Calculated properties

GaAl₂P₃ in P3m1, no. 156, under uniaxial strain of -0.8% in the [0001] direction / DFT (r2SCAN) / wavenumber of the lowest-lying optical phonon at the Brillouin zone centre (negative if imaginary) 85.68 cm⁻¹
Hf2ZrGe2 in P4/mbm, on the lattice of Hf2VGe2 / DFT (r2SCAN) / average nearest-neighbor distance 2.569 Å / ⟨dNN⟩ (Zr site, 4-fold coordination) 2.643 Å
VP₂O₆F₂ in P-3, no. 147 / r2SCAN+D3(BJ) / theoretical density 3.004 g/cm^3 / average nearest-neighbor distance 1.551 Å / lattice constant a 4.979 Å / cell parameter along the c axis 6.357 Å / ⟨dNN⟩ (V site, 6-fold coordination) 1.906 Å
K₃TaSe₄ in I-42m, no. 121 / AM05 (remark: doubtful: it includes the strain energy of another functional's geometry) / formation energy per atom -1.01 eV per atom